Simulation summary

Q: What does r2SCAN ΔSCF give for a Ga atom (neighbours O at 1.84, 1.85 and 1.86 Å; H at 1.54 Å; nearest metal Zn at 2.75 Å; 1.54 Å from the defect) at an O vacancy holding one H (charge -1; as H on metal; the missing O was bonded to 1 In, 1 Ga and 1 Zn; nearest metals In at 1.7 Å, Zn at 1.8 Å, Ga at 2.3 Å, In at 3.7 Å and In at 4.2 Å) in low-density a-InGaZnO$_4$ (ρ = 4.75 g/cm³) (remark: not checked against measurements; a learned potential made the glass; metals trap two of the electrons, and in HSE06 such forms are almost never as stable as charge +1; without the cell's charged background, about 0.2 eV higher per unit of positive charge)?
A: The ΔE$_B$(Ga 2p) with respect to the pristine-film Ga average is -0.57 eV.